Calculated properties

We ran LDA on the (001) surface plane of scandium palladium arsenide (ScPd$_{4}$As$_{2}$) (#136) (4.0 Å film) and found that its calculated band gap is 0.00 eV.
We ran HSE06 on the (10$\bar{1}$1) surface plane of intermetallic Pd$_{2}$NiSn$_{4}$ (#166) (14.4 Å film) and found that its calculated band gap is 0.00 eV.
When the (101) surface plane of Z phase (NbCrN) (8.3 Å film) is calculated with HSE06, the density of states within about 0.2 eV of the Fermi level is 0.383 states/eV per atom.
When a neutral Zn vacancy in MgCu2Zn4 (I4/mmm) (28-atom cell, from the pure elements) is calculated with PET-OMat-S (machine-learned potential), the defect formation energy is 0.43 eV.
We ran PBEsol on rubidium bisulfide (RbHS) (#63) and found that its volume is 24.8 Å³/atom.
When cobalt nickel boride (CoNi$_{2}$B) (#1) is calculated with r²SCAN, the volume is 9.2 Å³/atom.
When Mg2La8In (C2/m) is calculated with LDA (remark: doubtful: it includes the strain energy of another functional's geometry), the energy of formation is -0.11 eV/atom.
When the (110) surface plane of intermetallic Ir$_{3}$Co$_{4}$Pt (#99) (5.6 Å film) is calculated with HSE06, the work function is 4.94 eV.
When the (010) surface plane of sigma-dinickel diphosphate (#14) (9.8 Å film) is calculated with r²SCAN (remark: not the ground state), the net moment is 0.36 μB/atom.
When Fe4Co2SnSi (P-4m2) is calculated with r²SCAN, the density of states within about 0.4 eV of the Fermi level is 0.634 states/eV per atom, the spin polarisation near the Fermi level is -37.68 % and the largest spin moment on one atom is 2.957 μB.
When Ta6VMo5C2N6 (Cm) (close pair) is calculated with PET-OMAD-S (machine-learned potential), the interaction energy of the pair (negative for attraction) is -0.796 eV.
When a neutral selenium antisite on the tin site (SeSn) (next to 4 S and 2 Se) in a sheet of Sn$_{3}$S$_{2}$Se$_{4}$ (27-atom cell) is calculated with LDA, the electron affinity is 5.27 eV.
We ran r²SCAN+D3(BJ) on a nanosheet of zirconium tin sulfide (ZrSn$_{2}$S$_{6}$) (#162) (1 layer) and found that its electron affinity is 5.88 eV.
When the (110) surface plane of intermetallic AuAg$_{4}$ (#139) (4.1 Å film) is calculated with HSE06, the work function is 4.49 eV.
When the (110) surface of TlInF3 (C2/m) (16.7 Å film) is calculated with vdW-DF3-opt1, the ionization energy is 5.92 eV.
We ran HSE06 on the (010) surface of Ba2SrWO6 (C2/m) (6.0 Å film) and found that its calculated band gap is 3.53 eV.
We ran HSE06 on chlorine substituting for sulfur (ClS) in KNa$_{2}$PO$_{3}$S (#8) (1 in 4) and found that its lattice constant a is 7.737 Å, its lattice constant b is 7.876 Å, its lattice constant c is 5.540 Å, its mean distance from the doped site to its nearest neighbour is 2.661 Å and its change in volume per atom is 1.609 %.
When a sheet of Pt4S3Se5 is calculated with HSE12s, the calculated widest gap near the Fermi level is 2.091 eV and the calculated gap between filled and empty levels is 2.091 eV.
When a neutral tungsten antisite on the niobium site (WNb) in intermetallic NbW$_{7}$ (#166) (32-atom cell, Nb-rich) is calculated with HSE06 (remark: doubtful: it includes the strain energy of another functional's geometry), the defect formation energy is 0.40 eV.
We ran SevenNet-l3i5 (machine-learned potential) on a neutral O vacancy (site 2 of 2) in AgSbO3 (C2/m) (30-atom cell, from the pure elements) and found that its defect formation energy is 3.12 eV.
We ran PET-OMat-S (machine-learned potential) on intermetallic PtPd$_{4}$Cu$_{4}$ (#139) and found that its energy of formation is -0.10 eV/atom.
We ran r²SCAN on ZrV2Te6 (C2/m) and found that its density of states within about 0.2 eV of the Fermi level is 0.534 states/eV per atom, its spin polarisation near the Fermi level is 49.02 % and its largest spin moment on one atom is 1.816 μB.
We ran rVV10 on Ge substituting for Ga (site 2 of 3) in U3Ga5 (Cmmm) (20% Ge) and found that its density of states within about 0.4 eV of the Fermi level is 1.906 states/eV per atom.
When barium iridium manganese oxide (Ba$_{2}$IrMnO$_{6}$) (#225) is calculated with r²SCAN (remark: doubtful), the density of states within about 0.4 eV of the Fermi level is 0.393 states/eV per atom and the spin polarisation near the Fermi level is -22.11 %.
We ran PBEsol on the (11$\bar{2}$0) surface plane of CaTlSbCl$_{6}$ (#149) (3.5 Å film) and found that its surface energy is 0.22 J/m2.
When the (100) surface plane of strontium ruthenium nickel silicide (SrRuNiSi$_{2}$) (#119) (4.0 Å film) is calculated with r²SCAN, the density of states within about 0.2 eV of the Fermi level is 0.365 states/eV per atom.
We ran LDA on In3Ga2As3Sb2 (F222) and found that its calculated gap between filled and empty levels is 0.000 eV.
We ran MS-PBEl on a neutral antimony antisite on the scandium site (SbSc) in strontium scandium antimonide (SrScSb) (#139) (30-atom cell) and found that its density of states within about 0.4 eV of the Fermi level is 0.759 states/eV per atom.
When intermetallic CaSn$_{2}$ (#166) is calculated with rVV10, the density of states within about 0.4 eV of the Fermi level is 0.220 states/eV per atom.
When the (100) surface plane of iron cobalt silicide (Fe$_{8}$Co$_{2}$Si) (#12) (13.7 Å film) is calculated with HSEsol (remark: doubtful: it includes the strain energy of another functional's geometry), the surface energy is 2.74 J/m2.
We ran r²SCAN on gallium substituting for copper (GaCu) in stannite CZGeSe (#121) (1 in 8) and found that its lattice constant a is 5.651 Å, its lattice constant c is 11.23 Å, its mean distance from the doped site to its 4 nearest neighbours is 2.447 Å and its change in volume per atom is 2.993 %.
When HfTa2Co4Ge2Si2 (Immm) is calculated with PBEsol+DMFT, the calculated band gap is 0.00 eV.